Calculated properties

rVV10 gives C$_4$H$_{10}$Cl$_2$N$_{10}$Zn [C2/c] a calculated energy band gap of 4.19 eV.
PBEsol gives Pb2CrWO6 [Fm-3m] (+1.6% uniaxial strain along [110]) a calculated energy band gap of 0.00 eV.
r²SCAN+SOC gives Heusler TaCo$_2$Al (-2% biaxial strain in the (110) plane) a calculated energy band gap of 0.00 eV.
r²SCAN gives PtSiGe [P4$_2$/mmc] a calculated energy band gap of 0.00 eV.
PBEsol predicts that BaPtSi [P213] (on the lattice of BaRhSi) has a calculated energy band gap of 0.00 eV.
PBEsol gives intermetallic Fe$_3$TlCd$_2$ [P4/mmm] a calculated energy band gap of 0.00 eV.
HSE12 predicts that Pb$_6$SiS$_8$ [F$\bar{4}$3m] has a calculated energy band gap of 3.07 eV.
HSE06 predicts that calcium vanadium oxide (CaV$_2$O$_6$) [C2/m] (+1.2% biaxial strain in the (001) plane) has a calculated energy band gap of 4.53 eV.
r²SCAN+rVV10 predicts that Nb$_5$CN$_4$ [R$\bar{3}$m] has a calculated energy band gap of 0.00 eV.
HSE06 predicts that intermetallic TaWCo$_6$ [I4mm] has a calculated energy band gap of 0.00 eV.
r²SCAN0 gives BeZn$_3$TeS$_3$ [R3m] (Cm order with 50% unlike pairs) a calculated energy band gap of 3.44 eV.
PBEsol gives intermetallic Sc$_4$AuAg$_2$Cd [R$\bar{3}$m] a calculated energy band gap of 0.00 eV.
r²SCAN predicts that lead zinc sulfide (Pb$_2$ZnS$_3$) [I4/mmm] has a calculated energy band gap of 0.57 eV.
r²SCAN0 gives C$_{18}$H$_{24}$N$_2$O$_4$ [P$\bar{1}$] (at 1 GPa) a calculated energy band gap of 2.43 eV.
r²SCAN gives In3GaTe4 [Pmmm] (-2.4% uniaxial strain along [010], other dimensions held) a calculated energy band gap of 0.00 eV.
WC predicts that intermetallic YNb$_2$Al$_4$ [I4/mmm] has a calculated energy band gap of 0.00 eV.
HSE06 predicts that aluminum gallium tin selenide (AlGa$_3$Sn$_4$Se$_4$) [Pm] (on the lattice of AlGa3Sn4Te4) has a calculated energy band gap of 0.00 eV.
rev-vdW-DF2 gives lead mercury sulfide (PbHgS$_2$) [P2$_1$/m] a calculated energy band gap of 0.35 eV.
HSE06 predicts that A15 V3Au [Pm-3n] (+0.75% biaxial strain in the (111) plane) has a calculated energy band gap of 0.00 eV. Experimentally, unstrained V3Au (A15, Pm-3n) has a band gap of 0 eV (a metal, no gap).
HLE16 predicts that cesium thallium chloride (Cs$_2$TlCl$_5$) [I4mm] (-0.75% uniaxial strain along [110]) has a calculated energy band gap of 2.82 eV.
HSE06 predicts that aluminum scandium oxide (Al$_3$ScO$_6$) [R$\bar{3}$] has a calculated energy band gap of 6.23 eV.
HSE06 predicts that Cu2CdGeSeS3 [P1] (P1 order with 50% unlike pairs) has a calculated energy band gap of 1.37 eV.
LDA predicts that V2Al [I4/mmm] has a calculated energy band gap of 0.00 eV.
r²SCAN predicts that Nb$_2$SbO$_7$F [Cmmm] (-3% biaxial strain in the (001) plane) has a calculated energy band gap of 2.32 eV.
WC gives Mg2Hg2S3Se [R-3m] a calculated energy band gap of 0.00 eV.
HSE06@PBE gives thortveitite-type In$_2$Si$_2$O$_7$ (-1% uniaxial strain along [001]) a calculated energy band gap of 4.66 eV.
HSE06 gives rubidium beryllium arsenide (RbBe$_4$As$_3$) [P4/mmm] (on the lattice of CsBe4As3) a calculated energy band gap of 1.10 eV.
r²SCAN+D3(BJ)-ATM predicts that ScTa2In4 [I4/mmm] has a calculated energy band gap of 0.00 eV.
HSE06 gives potassium strontium antimonide (KSrSb) [P6$_3$/mmc] a calculated energy band gap of 1.04 eV.
HSE06 gives cesium copper zirconium telluride (Cs$_2$Cu$_2$ZrTe$_4$) [P2] (C222 order with 50% unlike pairs) a calculated energy band gap of 1.59 eV.
r²SCAN gives Pt6AgAu [P4/mmm] (+3% biaxial strain in the (001) plane) a calculated energy band gap of 0.00 eV.
HSE06 predicts that calcium scandium gold sulfide (Ca$_2$ScAuS$_6$) [Fm$\bar{3}$m] (on the lattice of Ba2ScAuS6) has a calculated energy band gap of 0.00 eV.